Computed values

PBEsol on HSE06 geometries gives a hafnium–oxygen divacancy (V_Hf–V_O) in ferroelectric orthorhombic hafnium oxide (charge -1, spin 1/2, on the O site with 3 Hf at a mean 2.10 Å, about C1 symmetry, nucleus: Hf with 7 O at 2.08 to 2.23 Å, 2.08 Å from the atom with the most spin) (remark: this charge is never the stable one; the electron may be partly the host's own) a net spin within the atom's Voronoi cell of -0.003 electrons.

optB86b-vdW gives a van der Waals heterostructure of monolayer SnS2 on polar monolayer Ga2S3 (α-In2Se3 structure) (1×1 on 1×1 supercell, polar layer strained to match, polarization pointing away from SnS2, which sits on the sixfold-coordinated side) (remark: not checked against measurements) an energy per unit area required to separate the layers of 20.29 meV Å⁻², a vertical distance between the nearest atomic planes of adjacent layers of 2.960 angstrom and an electric potential of the vacuum above relative to the vacuum below of -1.386 V.

r²SCAN gives the bcc Mo(110) / FeB-type HfSi(010) junction (listed from the bottom up, matched at 10:2 surface cells, strained by up to 2.8%, each crystal's close-packed rows turned from the last one's by 4°) (remark: an idealized interface; a lower structure may exist) a net Bader charge of the lower Mo normalized to interface area of -0.5 e/nm² and a net charge per unit area of the upper HfSi from Bader analysis of 0.5 e/nm².

scalar-relativistic r2SCAN gives an isolated pair of neutral Br and Nb atoms (lowest electronic state found, positive if the Nb end is positive) a dipole at 0.7 Å internuclear separation of -3.10 D, a dipole at 0.8 Å internuclear separation of -3.33 D, a dipole at 0.9 Å internuclear separation of -3.12 D, a dipole at 1 Å internuclear separation of -2.09 D, a dipole at 1.1 Å internuclear separation of -0.90 D and a dipole at 1.2 Å internuclear separation of -1.36 D.

HSE06-D3(BJ)//r2SCAN+rVV10 gives the reaction Al* + 3 F* + 2 pyridine(g) → AlF3(py)2(g) (py = pyridine) at the added Al atom (originally bonded to 5 F) on α-AlF3(01-12) with one added AlF3 unit (1.92 nm² cell) (remark: not checked against measurements) a ΔE_overall per atom removed of 0.46 eV.

PBEsol gives Ge2Ru2Sr (space group I4/mmm, #139) (r2SCAN lattice parameters and atomic positions) a specific Sharvin conductance, (001) plane of 0.233 ×10¹⁵ S/m², a specific Sharvin conductance, (100) plane of 0.274 ×10¹⁵ S/m², a specific Sharvin conductance, (110) plane of 0.280 ×10¹⁵ S/m², a specific Sharvin conductance, (101) plane of 0.284 ×10¹⁵ S/m² and a specific Sharvin conductance, (111) plane of 0.284 ×10¹⁵ S/m².

DD-RSH-CAM gives an interstitial F atom in β-gallium oxide (remark: a lower state may be missing; the guest may have taken a host atom's site; the carriers may be the host's own; a charge may not be stable; the host's gap may be too wide; this method missed its lab check) a (+3/+2) triple donor level above the valence band of 1.43 eV and a (+3/+2) triple donor level below the conduction band of 4.32 eV.

HSE06 on r2SCAN geometries predicts that an O atom (bonded to 2 Ga and 1 Zn at 1.82 to 1.94 Å) in amorphous multicomponent oxide with In, Ga and Zn cations in a mole ratio of 2:2:1 (defect-free, melt-quenched sample 7) (remark: such values missed their lab check; a learned potential made the glass; the sign means little, as η is near 1) has a ¹⁷O quadrupole coupling constant (C_Q) of 4.00 MHz.

PBE0-D3(BJ)//ωB97X-D3(BJ) gives gaseous PF3 (name: phosphorus trifluoride) (remark: not checked against measurements) an AIE of 11.18 eV.

B3LYP-D4/C-PCM gives the third transition state in the aqueous oxidation of the Ge-Si bond of GeH(SiH3)(OH)-SiH3 (a cluster model of SiGe) by H2O2 (3 further explicit waters, etchant at 1 mol/L, multistep oxidation; at this point: Ge-O forms and O-O breaks) a r(Ge–Si_leaving) of 4.877 angstrom, a magnitude of the imaginary wavenumber of 377 1/cm, a germanium–oxygen separation along the forming bond of 2.685 angstrom and an angle between the forming bond and the leaving-group bond of 21 deg.

r²SCAN gives TiN (space group Fm-3m) (remark: not checked against measurements) a ballistic conductance per cross-sectional area of the bulk crystal for [110] transport at 300 K of 1.26 ×10¹⁵ S/m².

CCSD(T)//ωB97X-D3(BJ) gives the gas-phase dissociative electron attachment e⁻ + SiH3CH2SiH2Me → CH3SiH2CH2SiH2 + H⁻ (parent molecule: 1,3-disilabutane) (remark: not checked against measurements) a minimum energy thermochemically required for the reaction at 0 K of 3.17 eV.

PBE0-D3(BJ)//ωB97X-D3(BJ) gives gaseous Mo(NtBu)2(OH) (name: bis(tert-butylimido)(hydroxo)molybdenum) (remark: not checked against measurements) a vertical ionization potential of 7.45 eV, an AIE of 6.94 eV, a vertical electron affinity of 0.99 eV, an AEA of 1.19 eV and a vertical detachment energy (VDE) of the anion of 1.21 eV.

rev-vdW-DF2 predicts that MoO(OH)I2 on Mo(111) has a q_Bader(ads) of -1.75 e, a work function change upon adsorption at one adsorbate per 1.2 nm² of -0.12 eV and an ω_max of the adsorbate (harmonic) of 3599 1/cm.

LAK ΔSCF on r2SCAN geometries predicts that a Ga atom (neighbours O at 1.80, 1.83 and 1.90 Å; H at 1.72 Å; nearest metal Ga at 3.16 Å; 1.72 Å from the defect) at an O vacancy holding one H (charge +1; as H on metal; the missing O was bonded to 2 Ga and 1 Zn; nearest metals Ga at 1.9 Å, Zn at 1.9 Å, Ga at 2.4 Å, Ga at 3.7 Å and Zn at 3.9 Å) in amorphous multicomponent oxide with In, Ga and Zn cations in a mole ratio of 1:3:2 (remark: not checked against measurements; a learned potential made the glass; without the cell's charged background, about 0.2 eV higher per unit of positive charge) has a ΔBE(Ga 2p) relative to the Ga mean in the defect-free film of 0.15 eV.

r2SCAN-D4//ωB97X-D3(BJ) predicts that the gas-phase dissociation Sn(tBu)(NMe2)2 → Sn(tBu)(NMe2) + NMe2 (remark: not checked against measurements) has a bond dissociation energy D_0 of 1.19 eV.

rev-vdW-DF2 predicts that SiClI adsorbed on Si-terminated PtSi(011) (axes b < a < c) (remark: this method missed its lab check) has a formation energy referenced to gas-phase HCl, SiH4, HI and H2 of -2.35 eV.

HSE06 predicts that the Pt–O complex (Pt_Si–O_i) in silicon-I (charge +1, spin 1/2, about Cs symmetry, nucleus: Si with 4 Si at 2.35 to 2.37 Å, 4.01 Å from the atom with the most spin, mean of 2 alike) (remark: probably depends on the cell's size; the isotropic part lacks core polarization) has a ²⁹Si principal hyperfine coupling constant (smallest in magnitude) of -7.72 MHz, a median-magnitude eigenvalue of A(²⁹Si) of -8.64 MHz and a silicon-29 hyperfine interaction along the principal axis of strongest coupling of -20.8 MHz.

ωB97M-V//ωB97X-D3(BJ) gives Cl atom loss from gaseous WCl(NH2) to form W(NH2) (remark: not checked against measurements; a ground state's spin is unsure) a bond dissociation energy D_0 of 4.51 eV.

r²SCAN gives an O atom (bonded to 1 In, 1 Ga and 1 Zn; 2.75 Å from the defect) at an O vacancy (charge +2; the missing O was bonded to 2 In and 1 Zn; nearest metals In at 2.2 Å, In at 2.4 Å, Zn at 2.6 Å, Zn at 3.7 Å and Zn at 3.7 Å) in a-InGaZnO4 (low density, 5.53 g/cc) (remark: not checked against measurements; a learned potential made the glass; without the cell's charged background, about 0.2 eV higher per unit of positive charge; with the core hole its sign may differ) an O 1s BE shift (initial state only) vs. mean O BE of the defect-free film of 0.15 eV and an O 1s binding energy shift without final-state effects, relative to the same atom in the absence of the defect of 0.42 eV.

RPBE on rescaled r2SCAN geometries gives a free-standing 0.69 nm thick (112) film of Al3Ti (space group I4/mmm) (D022 structure, 3 atomic layers) (remark: functionals differ widely on its moments) a density of states at the Fermi level of 0.791 states/(eV atom).

r2SCAN-D4//ωB97X-D3(BJ) gives gaseous YI2 (name: yttrium diiodide) (remark: not checked against measurements; probably a little low, as the bonds to iodine come out too short) a vertical electron affinity of 1.23 eV and a vertical detachment energy (VDE) of the anion of 1.44 eV.

r2SCAN+rVV10 gives SiCl4 adsorbed on amorphous SiO2 with 4.1 Si-CH3 per nm² (coverage 0.69 per nm², reacted: split into SiCl3 (on O) and Cl (on Si), 1 Si-Cl bond opened) (remark: not checked against measurements; one small patch, and a learned potential made the glass; other products may be lower) a reactive chemisorption energy, gas-phase reference (negative = exothermic) of -1.76 eV.

r²SCAN predicts that an O vacancy filled by one H in amorphous In-Ga-Zn oxide, In:Ga:Zn atomic ratio 1:3:6 (q = +1, H–Ga = 1.56 Å, nearest O at 2.79 Å from H) (remark: a learned potential made the glass; this method's wavenumbers just missed their lab check) has a wavenumber of the stiffest harmonic H mode of 1879 1/cm and a Bader charge of H of -0.39 e.

ωB97M(2)//PBE0-D3(BJ) gives the gas-phase reaction Sc(Me-amd)3 → Sc(Me-amd)2 + Me-amd (Me-amd: N,N'-dimethylacetamidinato) (remark: not checked against measurements) a reaction enthalpy for bond cleavage at 298 K of 465.8 kJ/mol.

RPBE on rescaled r2SCAN geometries gives a free-standing 0.76 nm thick (100) film of Rh (space group Fm-3m) (4 atomic layers, with 6.9 F atoms/nm² adsorbed in an ordered layer on the top face) (remark: functionals differ widely on its moments) a DOS at EF per conductor atom of 1.88 states/(eV atom).

harmonic transition-state theory on optB88-vdW//rev-vdW-DF2 gives the reaction Ir(acac)3* + H* → Ir(acac)2* + Hacac* on Al/Ir-terminated IrAl(110) (Hacac: acetylacetone (enol), acac: acetylacetonate) (remark: the same calculation in rev-vdW-DF2 missed its lab check on barriers; the path may rise further; only an estimate, as no saddle converged) a log10 of the forward reaction rate per site in s⁻¹ at unit coverages and 200 °C of 0.3, a log10 of the forward reaction rate per site in s⁻¹ at unit coverages and 300 °C of 2.3, a log10 of the forward reaction rate per site in s⁻¹ at unit coverages and 400 °C of 3.7 and a log10 of the reverse rate constant in s⁻¹ at 300 °C, per site at unit coverages of -8.9.

RPBE-D3//r2SCAN+rVV10 predicts that CF4 adsorbate on a clean TiO2(101) substrate (anatase phase) (molecular adsorbate, areal density 0.86 nm⁻²) (remark: not checked against measurements) has an electronic adsorption energy ΔE_ads, exothermic negative of -0.12 eV.

r2SCAN+rVV10 predicts that initially bare Ag(111), after adsorbing 10.4 I per nm² (0.86 nm² cell) (remark: a rebuilt layer, which a real surface needn't reach) has a broken back-bond count per simulation cell of 33.

r²SCAN gives slip by 1/2[10-1] on (111) in TiAl (space group P4/mmm) (remark: not checked against measurements; a lower, probably false magnetic state was set aside) a γ_usf with in-plane atomic positions held fixed and relaxation along the plane normal of 1010 mJ/m², a fraction of the full slip at which the generalized stacking fault energy peaks, relaxed only along the normal of 0.76 and a generalized stacking fault energy (GSFE) at the end of the slip path, relaxed only normal to the fault plane of 775 mJ/m².

optB88-vdW//rev-vdW-DF2 gives the reaction SiBr3N(CH3)2* → SiBr2N(CH3)2* + Br* on Si-terminated C49-TiSi2(021) (axes a < c < b) (remark: not checked against measurements) an energy change of the surface reaction, each species adsorbed on its own of -1.13 eV.

r2SCAN+rVV10 gives the 180° ferroelectric domain wall parallel to (100) in the polar orthorhombic (Pca2_1) phase of Hf0.5Zr0.5O2 (with the tetragonal pattern kept and the polar layers in register, cations ordered in planes that alternate along c) (remark: not checked against measurements) a polarization jump across the wall, with O passing through the cation plane of 134.4 μC cm⁻² and a wall-normal expansion of 2 pm.